Computed values

Cs<sub>4</sub>In<sub>2</sub>SeCl<sub>9</sub> (Cm, no. 8) (dopants far apart) was studied in r2SCAN, where its total spin magnetic moment of the cell equals 2 Bohr magnetons and its highest spin moment of any atom equals 0.636 Bohr magnetons.
A gallium substitutional on niobium (next to 3 S and 3 Se) in ordered NbSnS<sub>3.5</sub>Se<sub>0.5</sub> (P3m1, no. 156) (site fraction 1/6) was studied in PET-MAD-S 1.6 (machine-learned potential) (remark: doubtful: it includes the strain energy of another functional's geometry), where its substitution energy equals 2.1 eV.
SrCo<sub>2</sub>Sb<sub>2</sub> (101) (I4/mmm, no. 139) (film thickness 8.0 Å) was studied in HSE06, where its total magnetic moment per atom equals 0.7 μB/atom.
Within PET-OMat-S (machine-learned potential), a neutral hydrogen interstitial defect in MgPd<sub>14</sub>In (P4/mmm, no. 123) (32-atom supercell, referenced to the pure elements) is found to have an E<sub>f</sub> of -0.3 eV.
Ca<sub>4</sub>Ag<sub>3</sub>AuPb<sub>8</sub> (I-42m, no. 121) was studied in BEEF-vdW, where its density of electronic states g(E) within roughly 0.4 eV on either side of the Fermi level equals 0.486 states/eV per atom.
ScPt2Zn (I4/mmm) was studied in HSE06, where its density of electronic states g(E) within roughly 0.4 eV on either side of the Fermi level equals 0.251 states/eV per atom.
Within r2SCAN, a thin (0001)-oriented layer of germanium nitride (Ge<sub>3</sub>N<sub>4</sub>) (thickness ~8 Å, Sb replacing the outermost N atoms) is found to have a conduction band minimum below the vacuum level of 4.5 eV.
Rb2SrZn2S4 (C2/m) was studied in GW (G0W0@HSE06), where its calculated VBM–CBM gap equals 4.0 eV.
Within r2SCAN, neutral antisite zinc on the cadmium sublattice (site 3 of 5) in Cd<sub>5</sub>Zn<sub>2</sub>S<sub>6</sub>Se (R3m, no. 160) (42-atom supercell, referenced to the pure elements) is found to have an E<sub>f</sub> of -0.3 eV.
Mn substituting for V in CsV2S2O (P4/mmm) (1 in 8) was studied in r2SCAN+rVV10 (remark: doubtful: it includes the strain energy of another functional's geometry), where its substitution energy equals 0.8 eV.
ScZrCoZn (F-43m) was studied in PBEsol, where its VRH Poisson's ratio equals 0.362.
Within r2SCAN, Ba2Pd6AlSb (R-3m) is found to have a formation energy from the elements of -0.7 eV atom⁻¹.
Neutral antisite nickel on the aluminum sublattice (site 3 of 3) in Sc<sub>2</sub>NiAl<sub>8</sub> (P4/mmm, no. 123) (44-atom supercell, referenced to the pure elements) was studied in LDA (remark: doubtful: it includes the strain energy of another functional's geometry), where its E<sub>f</sub> equals 0.0 eV.
ordered In<sub>0.5</sub>Ga<sub>0.5</sub>Se<sub>0.25</sub>Te<sub>0.75</sub> (P3m1, no. 156) was studied in Hartree-Fock, where its calculated maximum gap around the Fermi energy equals 5.375 eV and its calculated occupied-unoccupied gap equals 5.375 eV.
Within WC, NaTlO<sub>2</sub> (101) (I4<sub>1</sub>/amd, no. 141) (film thickness 12.8 Å) is found to have a conduction band minimum below the vacuum level of 3.5 eV.
A neutral Si interstitial in Na4BeAlSi4O12Cl (I-4) (46-atom cell, from the pure elements) was studied in r2SCAN+D3(BJ) (remark: doubtful: it includes the strain energy of another functional's geometry), where its E<sub>f</sub> equals 4.1 eV.
Within HISS, Sc<sub>3</sub>GaO (110) (Cmcm, no. 63) (film thickness 12.7 Å) is found to have an E<sub>vac</sub> − E<sub>F</sub> of 3.1 eV.
Within rVV10, a silicon substitutional on phosphorus (site 1 of 2) in ordered MgSnP<sub>1.5</sub>As<sub>0.5</sub> (C2, no. 5) (site fraction 1/12) is found to have a total spin magnetic moment of the cell of 1 Bohr magnetons and a highest spin moment of any atom of 0.187 Bohr magnetons.
Within HSE06, a lead substitutional on aluminum (site 2 of 5) in GaAl<sub>5</sub>As<sub>4</sub>Sb<sub>2</sub> (P3m1, no. 156) (site fraction 1/20) is found to have a calculated occupied-unoccupied gap of 0.000 eV.
Within r2SCAN+SOC, PdAu<sub>2</sub>Zn<sub>2</sub> (10-11) (R-3m, no. 166) (film thickness 10.8 Å) is found to have an E<sub>vac</sub> − E<sub>F</sub> of 4.2 eV.
Rh substituting for Mg in wolframite-type MgWO4 (P2/c) (1 in 4) was studied in r2SCAN+rVV10, where its total spin magnetic moment of the cell equals 1 Bohr magnetons and its highest spin moment of any atom equals 0.560 Bohr magnetons.
Within PBEsol, neutral antisite zinc on the mercury sublattice in HgZn<sub>2</sub>SSe<sub>2</sub> (Cm, no. 8) (36-atom host supercell) is found to have a calculated maximum gap around the Fermi energy of 0.509 eV and a calculated occupied-unoccupied gap of 0.509 eV.
ScAg<sub>3</sub>Zn<sub>2</sub> (P6<sub>3</sub>/mmc, no. 194) was studied in PBEsol, where its bulk modulus equals 93 GPa.
Within SevenNet-l3i5 (machine-learned potential), a neutral vacant silver site (next to 11 Ag and 1 Pd) in PdAg<sub>8</sub> (I4/mmm, no. 139) (Pd-rich limit, 27-atom supercell) is found to have an E<sub>f</sub> of 0.9 eV.
Within r2SCAN+SOC, SrIrBN (100) (P4/nmm, no. 129) (film thickness 5.6 Å) is found to have a density of electronic states g(E) within roughly 0.2 eV on either side of the Fermi level of 0.379 states/eV per atom.
Within r2SCAN, As substituting for O (site 2 of 3) in Y4S3O4 (Amm2) (1 in 12) is found to have a lattice parameter a of 8.364 Å, a cell length b of 3.794 Å, a unit cell dimension c of 12.20 Å, an avg. dopant–NN distance (4 neighbors) of 2.646 Å and a change in average atomic volume of 4.094 %.
A neutral Mg vacancy (next to 1 S and 3 Te) in Mg2Zn2S3Te (P3m1) (32-atom cell) was studied in r2SCAN (remark: doubtful), where its total spin magnetic moment of the cell equals 0.225 Bohr magnetons and its highest spin moment of any atom equals 0.045 Bohr magnetons.
Within r2SCAN, an antimony substitutional on selenium (next to 3 Mo) in NbMo<sub>3</sub>S<sub>4</sub>Se<sub>4</sub> (Pmm2, no. 25) (site fraction 1/8) (remark: doubtful: it includes the strain energy of another functional's geometry) is found to have a substitution energy of 2.0 eV.
Within BEEF-vdW, S substituting for O in MgLa2YO (P4/mmm) (1 in 6) (remark: doubtful: it includes the strain energy of another functional's geometry) is found to have a substitution energy of 2.5 eV.
Mn<sub>3</sub>Fe<sub>4</sub>Co (Pmm2, no. 25) was studied in MEAM (force field), where its mean atomic volume equals 12 Å3/atom.
Within HISS, Au3Cu (C2/m) is found to have a density of electronic states g(E) within roughly 0.4 eV on either side of the Fermi level of 0.231 states/eV per atom.
MoSeTe (Pnnm, no. 58) was studied in rVV10, where its mean atomic volume equals 24 Å3/atom.